DFT-PBEsol run on YFeBC (space group P4mm) finished: magnetic moment = 0.4 μB/atom
PW91 run on ordered Fe₃Ge₀.₅Si₀.₅ (space group P4/mmm), (001) in-plane biaxial strain of -2% finished: magnetic moment = 1.6 μB/atom
DFT-r2SCAN run on CoSO₄ (space group Pnma) finished: magnetic moment = 0.0 μB/atom
DFT-r2SCAN run on CsCl-type MnZn, (001) in-plane biaxial strain of +0.8% finished: magnetic moment = 0.0 μB/atom
PW91 run on Ti₃Mo₂CrN₆ (space group P3m1), constrained to the Hf₃Mo₂CrN₆ lattice finished: magnetic moment = 0.2 μB/atom
LDA (VWN) run on CrVTe4 (space group P2/m) finished: magnetic moment = 0.6 μB/atom
PBE+U run on Sr₃B₂V₃O₁₂ (space group P-62m) finished: magnetic moment = 0.1 μB/atom
DFT-r2SCAN run on Mn₃PtCo₂Sb₃ (space group P3m1) finished: magnetic moment = 1.2 μB/atom
AM05 run on FePtNi2 (space group Pmmm) finished: magnetic moment = 1.1 μB/atom
DFT-PBE run on NaLaFeTaO₆ (space group F-43m) finished: magnetic moment = 0.1 μB/atom
WC run on PtNiCu3 (space group R3m) finished: magnetic moment = 0.1 μB/atom
DFT-PBEsol run on Re₃Mn₃In₂C₂ (space group P4mm), (110) plane strained biaxially by +1%, remaining dimensions unchanged (remark: not the ground state) finished: magnetic moment = 0.7 μB/atom
DFT-r2SCAN run on Ir (space group Im-3m) (remark: doubtful) finished: magnetic moment = 0.8 μB/atom
DFT-PBEsol run on Mn3InC (space group Pm-3m), spins ferromagnetic finished: magnetic moment = 0.8 μB/atom
DFT-PBE run on VNbMo₂O₁₀ (space group P4mm) finished: magnetic moment = 0.0 μB/atom
DFT-PBE run on TiMn₂ Laves phase, (0001) in-plane biaxial strain of -1.2% finished: magnetic moment = 0.2 μB/atom
DFT-PBE run on WFeCu₂Sb₂ (space group P4mm), +3% [110] uniaxial strain finished: magnetic moment = 0.0 μB/atom
TPSS run on alpha-GdB₃O₆ finished: magnetic moment = 0.7 μB/atom
DFT-r2SCAN run on MnGeO₄ (space group Cmmm) (remark: not the ground state) finished: magnetic moment = 0.5 μB/atom
rSCAN run on Fe3GaC (space group Pm-3m), spins ferromagnetic finished: magnetic moment = 1.1 μB/atom
rev-vdW-DF2 run on CrPI (space group P-6m2), constrained to the MoPI lattice finished: magnetic moment = 0.7 μB/atom
DFT-PBE run on MnO (space group P4₂/mmc), constrained to the CuO lattice finished: magnetic moment = 1.7 μB/atom
DFT-PBEsol run on Mn₂P₂O₇ (space group C2/m), initial space group C2/m finished: magnetic moment = 0.9 μB/atom
DFT-PBEsol run on CoCu₃ (space group Cmmm) finished: magnetic moment = 0.3 μB/atom
DFT-PBEsol run on NiCr₂Se₄ (space group Fd-3m) (remark: doubtful) finished: magnetic moment = 0.6 μB/atom
PBE0 run on CuAlCr₄S₈ (space group F-43m), (001) in-plane biaxial strain of -0.75% finished: magnetic moment = 0.9 μB/atom
revPBE run on MnP (space group Pnma) finished: magnetic moment = 0.7 μB/atom [measured: saturation moment per atom 0.65 μB (single crystal, 0 K)]
DFT-PBE run on KFeCr2O8 (space group C2/m), +2% biaxial strain in the (001) plane finished: magnetic moment = 0.4 μB/atom
WC run on MoVS₄ (space group P-6m2) finished: magnetic moment = 0.1 μB/atom
TPSS run on HfVTi₂O₈ (space group Cmmm) finished: magnetic moment = 0.0 μB/atom
DFT-PBE run on L12 Fe₃Ga (space group Pm-3m), (001) in-plane biaxial strain of +1.5% finished: magnetic moment = 1.7 μB/atom
DFT-r2SCAN run on Na3V4O8 (space group Pmmn) finished: magnetic moment = 0.5 μB/atom